compound & case & method & remark & result \\
\hline
N on O's site near the interface of Al2O3 on Al0.25Ga0.75N(0001) & 1.0 Å into the amorphous Al2O3 from interface 1, the Ga face, (0001), of Al0.25Ga0.75N against Al2O3, at a site bonded to 2 Al + 1 Ga & TASK & one site in one model; a metastable level in HSE06; the glass itself may hold the carrier; includes a wider rearrangement of the stack; not converged with the cell's size; the same calculation in HSE06 missed its lab check & transition level above valence band of Al0.25Ga0.75N (+2/+1) 0.84 eV \\
near-interface V_Ga for Si$_{3}$N$_{4}$ on polar-face Al$_{0.25}$Ga$_{0.75}$N & 3.9 Å inside Al$_{0.25}$Ga$_{0.75}$N from its N-polar (000$\bar{1}$) interface with Si$_{3}$N$_{4}$ (interface 2), bonded to 4 N & HSE06 & one site in one model; the defect moves or rebonds away from this site; not converged with the cell's size; this method missed its lab check & transition level above valence band of Al0.25Ga0.75N (-2/-3) 2.61 eV; transition level below conduction band of Al0.25Ga0.75N (-2/-3) 1.11 eV; transition level above valence band of amorphous Si3N4 (-2/-3) 2.18 eV; transition level below conduction band of amorphous Si3N4 (-2/-3) 2.27 eV \\
near-interface V_Ga for SiO$_{2}$ on polar-face Al$_{0.25}$Ga$_{0.75}$N & 5.8 Å into the Al$_{0.25}$Ga$_{0.75}$N from interface 1, the metal face, (0001), of Al$_{0.25}$Ga$_{0.75}$N against SiO$_{2}$, site bonded to 4 N & TASK & one site in one model; not converged with the cell's size; an unsure charge correction; the same calculation in HSE06 missed its lab check & transition level above valence band of Al0.25Ga0.75N (-1/-2) 1.18 eV; transition level above valence band of Al0.25Ga0.75N (-2/-3) 1.61 eV \\